Calculated properties

Pt₂Al₃ (P3̄m1, trigonal), zirconium dopant on an aluminum site (ZrAl) (6-fold site), 1 of 18 replaced by r2SCAN -> ΔE_sub 1.17 eV
Mg2ZnCdS4 (Cm) by PBEsol -> atomic volume 22.2 Å³/atom
Ti₂NiB₂ (P4/mbm, tetragonal), palladium dopant on a nickel site (PdNi), 1 of 8 replaced by mBEEF -> density of states within about 0.4 eV of the Fermi energy 0.555 states/eV per atom
LaPdPb (P-62m), (10-10) surface, 13.4 Å film by r2SCAN+rVV10 -> density of states within about 0.2 eV of the Fermi energy 0.506 states/eV per atom
Ta₄V₅WC₅ (P3m1, trigonal), zirconium dopant on a tantalum site (Zr_Ta) (site 2 of 4), dopant: Zr, 25% by SOGGA11 -> density of states within about 0.4 eV of the Fermi energy 0.571 states/eV per atom
CaAlSiH (P3m1), (11-20) surface, 4.1 Å film by AM05 -> IP 3.65 eV
Ba₂CuO₃ (Immm, orthorhombic) by r2SCAN-L (remark: doubtful: a missing or small moment may come from starting with too little spin, or none) -> density of states within about 0.4 eV of the Fermi energy 0.129 states/eV per atom
MgO (Fm-3m) by vdW-DF3-opt1 -> theoretical largest gap near EF 4.846 eV, theoretical ε(lowest unoccupied) − ε(highest occupied) 4.846 eV; vs measured: band gap = 7.6 eV
FePd₂Cu (P4/mmm, tetragonal) by PBEsol+DMFT -> maximum dynamically screened moment of a d shell in the paramagnetic state 2.877 μ_B, largest instantaneous d-shell magnetic moment 3.000 μ_B
Zr₃Pd₄P₄ (Immm, orthorhombic), selenium dopant on a phosphorus site (SeP) (8-fold site), 1 of 12 replaced by r2SCAN -> ΔE_sub 0.47 eV
LaPt₄Zn₂Al(101̄0) (R3̄m, rhombohedral), 4.9 Å thick film by r2SCAN -> average distance from each atom to its closest neighbor 2.545 angstrom, height difference between the highest and lowest nuclei in the film 4.363 angstrom, shortest nearest-neighbor distance 2.421 angstrom
Ti₂TaAl₉ (Fmmm, orthorhombic), neutral aluminum vacancy (VAl) (site 2 of 4), supercell size: 36 atoms by HSE06 -> density of states within about 0.4 eV of the Fermi energy 0.303 states/eV per atom
Co2PdNi5 (R3m), (11-20) surface, 3.8 Å film by r2SCAN -> density of states within about 0.2 eV of the Fermi energy 0.926 states/eV per atom, spin polarization near EF -67.32 %, highest spin magnetic moment among all atomic sites 2.213 μ_B
Rb2NiCl5 (I4mm), (100) surface, 17.6 Å film by PBEsol -> highest spin magnetic moment among all atomic sites 0.656 μ_B
Sr2CdO3 (P-3m1), (11-20) surface, 10.6 Å film by HSE06 -> IP 4.45 eV
Ni₂Se₃(101̄1) (R3̄c, rhombohedral), 7.5 Å thick film by HSE06 -> theoretical E_gap 0.00 eV
FeNi₆Ga (P4/mmm, tetragonal), neutral nickel vacancy (VNi) (next to 4 Ga and 8 Ni), supercell size: 32 atoms by PBEsol+DMFT -> maximum dynamically screened moment of a d shell in the paramagnetic state 2.513 μ_B, largest instantaneous d-shell magnetic moment 2.745 μ_B
LaIrAl₃ (I4mm, tetragonal), gadolinium dopant on a lanthanum site (GdLa), 1 of 5 replaced by r2SCAN -> density of states within about 0.4 eV of the Fermi energy 0.556 states/eV per atom, spin polarization near EF 0.46 %, total spin magnetic moment of the cell 7.373 μ_B, highest spin magnetic moment among all atomic sites 7.183 μ_B
FeNi5 (Pmmm), (110) surface, 8.0 Å film by PBEsol -> theoretical E_gap 0.00 eV
TiTa(010) (Cmmm, orthorhombic), 8.0 Å thick film by EAM (force field) -> surface energy 1.28 J m⁻²
Hf₃NbC₂Si₂(112̄0) (P3m1, trigonal), 6.4 Å thick film by optB88-vdW -> density of states within about 0.2 eV of the Fermi energy 0.570 states/eV per atom
Zr2V3Al (R-3m), Mo substituting for Zr, 25% Mo by HSE06 -> density of states within about 0.4 eV of the Fermi energy 0.961 states/eV per atom
Ru3PtPd2Si3 (Pm), neutral Ru vacancy (next to 3 Pd, 2 Pt, 3 Ru and 5 Si), 36-atom cell by HSE06 -> density of states within about 0.4 eV of the Fermi energy 0.426 states/eV per atom
SrPb₂Te₂Se (C2, monoclinic) by mBEEF -> conduction-band effective mass 0.20 mₑ